- HfO$_{2}$($\bar{1}$11) (monoclinic, hydroxylated, 2.3 terminal OH + 2.3 bridging OH + 2.3 H$_{2}$O per nm²), surface Hf atom (bonded to 6 O, and to N of the adsorbate; 1.9 Å below the adsorbate-free surface's top heavy atom) beside intact adsorbed Hf(NEtMe)4, coverage 0.76 per nm²: PBEsol ΔSCF on r²SCAN+rVV10 geometries (remark: its lab check passed, but had no case like this; its calibration, in a metal, may not carry over; at best metastable, as a reacted form is lower; a bond of the surface opens; less sure for a transition metal in a compound) Hf 4f7/2 BE (vs. E$_{vac}$ of the adsorbate-free surface, one-point calibration to experiment) 20.58 eV